PBEsol gives MnFe6Al5 (Cmmm) (-3% biaxial strain in the (001) plane) a unit cell dimension a of 3.880 angstrom, a lattice parameter b of 11.64 angstrom, a c-axis lattice parameter of 5.830 angstrom, a ρ_calc of 6.623 g/cc, an average distance from each atom to its closest neighbor of 2.406 angstrom and a shortest center-to-vertex distance in the Mn coordination polyhedron of 2.397 angstrom. optB88-vdW predicts that zinc-blende CoN has an average volume per atom of 9.7 Å³ per atom. B3LYP gives GeSi5 (P3m1) (+2.4% uniaxial strain along [11-20], other dimensions held) a calculated band gap Eg of 1.32 eV. HSE06 gives niobium vanadium silicide (NbV2Si) (Ama2, #40) a DOS within ~0.2 eV of EF of 0.732 states/eV per atom. MACE-MPA-0 (machine-learned potential) gives In3Al3P2As4 (P3m1, #156) an average volume per atom of 25.3 Å³ per atom. HSE06 predicts that intermetallic CrRu3 (Pm-3m, #221) has a DOS within ~0.2 eV of EF of 0.668 states/eV per atom. WC gives intermetallic Ca3Ag2Ga (P4/mmm, #123) a DOS within ~0.2 eV of EF of 0.617 states/eV per atom. HSE06 gives zinc mercury selenide (Zn2HgSe3) (P1, #1) an average volume per atom of 22.7 Å³ per atom. r2SCAN-L predicts that gallium tin selenide (Ga4SnSe8) (R3m, #160) (remark: doubtful: it includes the strain energy of another functional's geometry) has an E_f of -0.48 eV per atom. DD-r2SCANH predicts that lanthanum potassium fluoride (LaKF4) (P4/mmm, #123) has a calculated band gap Eg of 12.01 eV. HSE06 predicts that lead hafnium nitride (PbHfN2) (P4/nmm, #129) has an E_f of -0.78 eV per atom. PBEsol gives intermetallic NbTi4Mo5 (P4/mmm, #123) an average volume per atom of 15.5 Å³ per atom. r²SCAN gives barium titanium vanadium oxide (BaTiV2O8) (P-3m1, #164) a unit cell dimension a of 5.511 angstrom, a c-axis lattice parameter of 7.122 angstrom, a ρ_calc of 3.680 g/cc and an average distance from each atom to its closest neighbor of 1.813 angstrom. LDA gives intermetallic PtNiCuAl (Pmmm, #47) an average volume per atom of 12.1 Å³ per atom. OFR2 gives Ni3Si (Pm-3m) (+1.2% shear strain between [110] and [001]) a DOS within ~0.2 eV of EF of 0.559 states/eV per atom, an average electron speed at the Fermi level of 1.525 10⁵ m/s, a strain energy of 0.688 meV atom⁻¹ and a shear stress component of 1.770 GPa. PBEsol+DMFT predicts that BiNiO3 (R-3c) has a max. long-lived d moment (PM state) of 0.617 μB, a largest instantaneous d-shell magnetic moment of 1.373 μB and a quasi-particle mass in units of the bare band mass of 2.581. PET-MAD-S 1.6 (machine-learned potential) predicts that Ta6CAs5 (Amm2) has an average volume per atom of 17.1 Å³ per atom. r²SCAN gives hafnium tin oxide (HfSnO4) (Pmn21, #31) a calculated smallest direct gap of 3.053 eV. HSE06 gives ordered Mg0.4Hg0.2Zn0.4Se (I-4m2, #119) (remark: doubtful: it includes the strain energy of another functional's geometry) an E_f of -0.96 eV per atom. EAM (force field) predicts that intermetallic Ti3Co5 (P4/mmm, #123) has an average volume per atom of 13.3 Å³ per atom. HSE06 predicts that Ba2AgCuTe2F2 (P-4m2, #115) has a conduction-band effective mass of 0.32 m₀. PET-OMAD-S (machine-learned potential) gives ordered Cd0.6Zn0.4Te (Cm, #8) ((100) in-plane biaxial strain of -1.6%) a strain energy of 3.414 meV atom⁻¹ and an average in-plane stress (σxx + σyy)/2 (tensile > 0) of -1.103 GPa. r²SCAN predicts that Hf3Ni4Zn2 (C2/m) has a calculated band gap Eg of 0.00 eV. r²SCAN predicts that yttrium scandium gold silicide (YScAu2Si2) (P3m1, #156) (with the lattice vectors of YScAu2Ge2) has a calculated band gap Eg of 0.00 eV. rev-vdW-DF2 predicts that AsOF (Pnma, #62) has a ρ_calc of 4.192 g/cc, an average distance from each atom to its closest neighbor of 1.828 angstrom, a unit cell dimension a of 8.361 angstrom, a lattice parameter b of 4.011 angstrom and a minimum As–neighbor distance d_min of 1.827 angstrom. MACE-MPA-0 (machine-learned potential) predicts that zinc tin oxide (ZnSn2O5) (C2/c, #15) has a lowest Γ-point phonon frequency excluding acoustic modes (imaginary reported as negative) of -26.53 cm-1. HSEsol predicts that TiNiGe half-Heusler (+0.8% uniaxial deformation along [111]) has a calculated smallest direct gap of 1.797 eV, a hole effective mass (harmonic mean over directions) of 0.736 m₀, a strain energy of 0.733 meV atom⁻¹ and a tension-positive uniaxial stress of 2.201 GPa. PBEsol predicts that magnesium lead sulfide (MgPb4S5) (R-3m, #166) (-0.5% uniaxial deformation along [11-20]) has a strain energy of 0.132 meV atom⁻¹ and a tension-positive uniaxial stress of -0.320 GPa. optB88-vdW gives potassium niobium selenide (KNbSe2) (P63/mmc, #194) a shear modulus (VRH average) of 39.05 GPa, a Young's modulus (Voigt–Reuss–Hill average) of 96.40 GPa, an elastic tensor component C11 of 110.3 GPa, an elastic tensor component C12 of 37.73 GPa and an elastic tensor component C13 of 30.81 GPa. HSE06 gives V2MoSe2Te4 (P3m1, #156) (with the lattice vectors of Nb2MoSe2Te4) a magnetization M of 0.22 μB per atom. HSE06+D3 predicts that HfPtSSe3 (Cm, #8) has an average volume per atom of 22.7 Å³ per atom. PET-OMat-S (machine-learned potential) predicts that ordered In4.5Ga0.5Pb (P4/mmm, #123) (biaxially strained by +1.5% in the (010) plane, cell otherwise fixed) has a strain energy of 2.428 meV atom⁻¹ and an average in-plane stress (σxx + σyy)/2 (tensile > 0) of 0.904 GPa.